Computed values

| Formula | System | Functional | Remark | Mean Mg–X distance (X = bonded atom) [angstrom] | d_min of Mg bonds [angstrom] | Effective coordination number (ECoN) of Mg | Maximum displacement d_max of Mg from its ideal site [angstrom] | Mean B–X distance (X = bonded atom) [angstrom] | d_min of B bonds [angstrom] |
|---|---|---|---|---|---|---|---|---|---|
| rock-salt MgO:B with 4 B substituting for Mg and 2 Mg vacancies, 16 formula units | minimum-energy configuration among those examined, no residual stress, sp. gr. Cm | r²SCAN+rVV10 | not checked against measurements; the rock-salt cell is partly reconstructed | 2.070 | 1.888 | 5.4 | 1.65 | 1.376 | 1.362 |